Relaxed structures from a DFT study of the aqueous cleavage of the Ge-O bond of Ge(GeH3)(OH)2-OGeH3 (a cluster model of germanium's native oxide) by HF2⁻; 3 further explicit waters

They can include metastable forms and fragments. Learned potentials proposed many of the starting structures.

The reactants' complex (2 F, 3 Ge, 15 H and 6 O atoms, charge -1, singlet), relaxed in B3LYP-D4 in a continuum of water:
26
pbc="F F F"
O -0.426 1.905 -0.579
Ge -0.106 0.261 -1.219
O -1.087 -0.942 -0.296
Ge -0.594 0.15 -3.598
O 1.613 -0.063 -0.768
Ge 2.611 -1.525 -1.219
F -0.235 2.246 2.106
F -1.802 0.883 3.066
O 1.907 0.538 1.918
O -3.392 0.159 0.889
O -0.203 -1.277 2.278
H -0.347 1.987 0.401
H -0.723 -1.106 0.615
H 0.468 0.977 -4.338
H -1.996 0.731 -3.831
H -0.536 -1.321 -4.031
H 2.313 -2.617 -0.179
H 4.062 -1.031 -1.148
H 2.194 -1.947 -2.637
H -1.045 1.567 2.611
H 1.239 1.245 2.041
H 1.892 0.369 0.947
H -2.933 0.451 1.702
H -2.666 -0.239 0.36
H 0.63 -0.752 2.229
H -0.838 -0.651 2.681

The products' complex (2 F, 3 Ge, 15 H and 6 O atoms, charge -1, singlet), relaxed in B3LYP-D4 in a continuum of water:
26
pbc="F F F"
O -0.123 0.939 1.433
Ge -0.045 -0.846 1.557
O -0.887 -1.601 0.188
Ge 2.169 -1.611 2.238
O -2.051 1.79 -0.204
Ge -3.563 0.777 -0.331
F 0.098 -1.109 -2.11
F -1.244 -1.231 2.844
O -0.258 1.482 -2.211
O 2.567 -0.68 -1.456
O 1.906 1.784 -0.349
H -0.899 1.251 0.882
H -0.478 -1.402 -0.714
H 2.67 -2.588 1.165
H 2.028 -2.306 3.599
H 3.07 -0.373 2.329
H -3.714 0.1 1.038
H -3.369 -0.23 -1.474
H -4.725 1.745 -0.614
H -1.473 1.706 -1.011
H 0.513 1.757 -1.668
H -0.166 0.49 -2.237
H 1.63 -0.912 -1.718
H 2.849 -1.388 -0.859
H 1.26 1.548 0.352
H 2.235 0.911 -0.671

An intermediate (2 F, 3 Ge, 15 H and 6 O atoms, charge -1, singlet), relaxed in B3LYP-D4 in a continuum of water:
26
pbc="F F F"
O 0.792 -0.6 1.806
Ge 1.105 -0.483 0.005
O 0.978 -2.1 -0.84
Ge 1.827 1.555 -1.113
O -0.823 -0.228 -0.232
Ge -2.086 -1.158 0.717
F 2.959 -0.92 0.394
F -1.558 0.277 -2.426
O -0.111 -1.885 -3.39
O -1.266 2.454 0.695
O -0.043 1.66 3.092
H 1.618 -0.87 2.24
H 1.855 -2.514 -0.841
H 2.965 1.183 -2.082
H 2.372 2.511 -0.036
H 0.687 2.233 -1.885
H -2.32 -0.407 2.034
H -3.331 -1.137 -0.183
H -1.561 -2.582 0.944
H -1.213 0.056 -1.427
H 0.317 -2.031 -2.515
H -0.681 -1.109 -3.219
H -0.882 2.305 1.587
H -1.145 1.582 0.268
H -0.702 1.388 3.748
H 0.247 0.818 2.658
